First-principles data

At the PW91 level, trigonal Al₆SbP₂As₃ (space group #157) (remark: doubtful: it includes the strain energy of another functional's geometry) shows a formation enthalpy of -0.50 eV atom⁻¹.